First-principles data

According to HSE06 on r2SCAN geometries, an O atom (neighbours Ga at 1.86 Å (which has 4 O), In at 2.12 Å (5 O), In at 2.13 Å (3 O); 2.79 Å from the defect) at an O vacancy holding one H (charge 0; as H on metal; the missing O was bonded to 2 In, 1 Ga and 1 Zn; nearest metals Ga at 1.8 Å, Zn at 1.8 Å, In at 2.3 Å, In at 3.5 Å and In at 3.6 Å) in amorphous InGaZnO4 quenched at 270 K/ps (remark: not checked against measurements; a learned potential made the glass; this form is never the stable one in HSE06) has a ¹⁷O a_iso of -36.9 MHz, a principal value of A(¹⁷O) with the smallest magnitude of -26.5 MHz, a ¹⁷O HFC tensor principal value of intermediate magnitude of -27.0 MHz and a principal value of A(¹⁷O) with the largest magnitude of -57.3 MHz.
At the r2SCAN-D4//ωB97X-D3(BJ) level, the gas-phase dissociative electron attachment e⁻ + FeOCl → FeO + Cl⁻ (remark: not checked against measurements; the double hybrid and the other functionals disagree; a ground state's spin is unsure) shows a 0 K thermochemical threshold energy of 0.46 eV.
At the PBEsol ΔSCF on r2SCAN+rVV10 geometries level, a Si atom (bonded to 3 H and N; Si-N 1.74 Å; one of 2 alike) of intact adsorbed trisilylamine on Ru(0001) with a quarter monolayer of atomic oxygen adsorbed at hcp hollows in a (2×2) arrangement (coverage 0.99 × 10¹⁴ cm⁻²) (remark: not checked against measurements; at best metastable, as a reacted form is lower) shows a Si 2p3/2 binding energy shift relative to Si bonded to 3 H and N in gas-phase SiH3(NSi2H6), with the work function of the adsorbate-free surface added of -0.81 eV.
At the ωB97M-V//r2SCAN+rVV10 level, CF2 adsorbed on aminated monoclinic HfO2(001), with 3.8 bridging NH2 and 3.8 bridging OH per nm² (coverage 0.95 per nm², intact) (remark: not checked against measurements; the surface is metastable, as it has a lower form; at best metastable, as a reacted form is lower in r2SCAN+rVV10; a bond of the surface opens) shows an adsorbate binding energy E_b (more negative = stronger binding) of -1.32 eV.
At the PBEsol on rescaled r2SCAN geometries level, a free-standing 1.36 nm thick (110) film of Ir (space group Fm-3m) (10 atomic layers, 300 K, current along [001]) (remark: not checked against measurements) shows a ballistic conductance per unit width of 20.8 G₀/nm, a ballistic Landauer conductance per cross-sectional area G/A of 1.19 ×10¹⁵ S/m², an area-normalized ballistic conductance relative to bulk of 0.579 and a σ/σ_bulk (same constant τ) of 0.291.
At the ωB97X-D3(BJ) level, a reaction intermediate of Ru(CH2CHCHCH2)(CO)2 + SiH2Cl2 → RuH(CH2CHCHCH2)(SiHCl2)(CO)2 (oxidative addition, gas phase) (in the singlet state, with the new bonds and those yet to be cleaved) shows an entropy relative to the separated reactants at 298 K and 1 bar of -187.1 J/(mol K) and a Hirshfeld group charge Q of the atoms originating from the first reactant of 0.23 e.
At the HSE level, a Se_N center in β-Si3N4 (at the N site with 3 Si neighbors (average distance 1.74 Å), spin moment 0 μB in the -1 charge state and 1 μB in the -2 charge state, with the -1 charge state in a metastable structure) (remark: it has rearranged away from the named sites; one charge is never the lowest (negative U); such values missed their lab check) shows a photoluminescence linewidth at 0 K for recombination of a valence-band hole with the defect in charge state -2 of 0.47 eV.
At the r²SCAN level, interstitial H in a non-crystalline In-Ga-Zn mixed oxide (In:Ga:Zn = 2:2:1 by moles of metal) (H bound to Ga/Zn at 1.67/1.68 Å, q = -1, no O closer to H than the one at 2.42 Å) (remark: a learned potential made the glass; this method's wavenumbers just missed their lab check) shows a wavenumber of the stiffest harmonic H mode of 1672 cm^-1 and a H Bader charge of -0.46 e.
At the r2SCAN+rVV10 level, a freestanding anatase (I41/amd) TiO2 (101) slab with 4 cation layers (ε_xx = ε_yy = +2%, clean slab) (remark: not checked against measurements) shows an effective coordination number in cation layer 1 from the surface, averaged over both faces of 5.0 and an effective coordination number in cation layer 2 from the surface, averaged over both faces of 5.9.
At the r2SCAN+rVV10 + transition-state theory with a kT/h prefactor level, a near-interface Si dangling bond with three Si back-bonds at HfSiO4/Si(001) (0.5 Å into the Si from interface 2, the lower (001) face of Si against HfSiO4, total charge 0, reaction: Si• + H2 → Si-H + H) (remark: one path at one site in one model; the released atom ends up bonded, not free; an end point may not be fully relaxed; more than one step, with one saddle converged; the same calculation in HSE06 missed its lab check) shows an order of magnitude, log10(k/s⁻¹), of the forward rate with zero-point vibrational energy correction at 125 °C of 1.8 and an order of magnitude, log10(k/s⁻¹), of the forward rate with zero-point vibrational energy correction at 400 °C of 6.6.
At the r2SCAN ΔSCF on r2SCAN+rVV10 geometries level, a C atom (in C6H7; bonded to 3 H and C) of reacted Pt(MeCp)Me3 (split into C8H13Pt (on Si) and CH3 (on Si)) on bare Si(100) in the p(2×2) buckled-dimer reconstruction (coverage 0.85 × 10¹⁴ cm⁻²) (remark: not checked against measurements; other products may be lower) shows a core-level C 1s binding-energy shift (relative to C bonded to 3 H and C in gaseous Pt(MeCp)Me3) of -0.70 eV, an initial-state part of the C 1s shift (relative to C bonded to 3 H and C in gaseous Pt(MeCp)Me3) of 1.08 eV and a final-state (screening) part of the C 1s shift (relative to C bonded to 3 H and C in gaseous Pt(MeCp)Me3) of -1.78 eV.
At the r2SCAN + transition-state theory with r2SCAN vibrations level, the Mo vacancy on bcc Mo(110) (ideal cut) (remark: this method missed its lab check on pure metals' adatoms) shows a log10 of the [001]-direction defect diffusion coefficient in cm²/s at 300 °C of -13.5, a log10 of the surface mass-transport diffusivity δD (cm³/s) at 100 °C along [001] of -47.7, a log10 of the surface mass-transport diffusivity δD (cm³/s) at 300 °C along [001] of -34.0 and a log10 of the surface mass-transport diffusivity δD (cm³/s) at 400 °C along [001] of -30.2.
At the LC-ωPBE-D3(BJ)/SMD//B3LYP-D4 level, the H2SO4-induced splitting of the Si–N bond in a water-solvated silicon nitride cluster (SiF3-NHSiH3) (3 extra explicit H2O, [preassociated etchant] = 1 M, associative mechanism) (remark: this method missed its lab check; rough, as its top isn't a saddle; ωB97M-V's Si-N barriers are far below those from measured etch rates) shows a largest free energy barrier at 25 °C measured from the reactants or any preceding on- or off-pathway minimum of 55.6 kJ/mol and a log10(k_Eyring/s⁻¹) per bond at 25 °C with 1 mol/L pre-associated etchant of 3.1.
According to r2SCAN on r2SCAN+rVV10 geometries, a C atom (bonded to 2 H, C and Ga; C-C 1.52 Å, C-Ga 2.10 Å; one of 2 alike) of intact adsorbed GaEt3 on pristine NiAl (110) facet (coverage 1.08 × 10¹⁴ cm⁻²) (remark: at best metastable, as a reacted form is lower) has a Bader charge on C in the ground state of -0.43 e, a Bader charge of C with the core hole (hole charge included) of -1.22 e and an extra electrons in the adsorbate's Bader volumes with the core hole relative to the ground state (overestimate of charge transfer) of 0.56.
According to r²SCAN, W on Ga's site in CuAu-ordered GaAlAs2 (space group P-4m2) (an ordered alloy) (remark: this charge state isn't settled) has a Bader charge of the W atom in charge state 0 of 0.88 e and a Bader charge of the W atom in charge state -1 of 0.75 e.
At the HSE level, the Fe_Ga–V_N pair in GaN (charge +3, spin 5/2, about C3v symmetry, nucleus: Ga with 4 N at 1.93 to 1.97 Å, 3.29 Å from the atom with the most spin, mean of 6 alike) (remark: the sign means little, as η is near 1) shows an e²qQ/h for ⁶⁹Ga of 9.25 MHz and an EFG asymmetry parameter η of 0.91.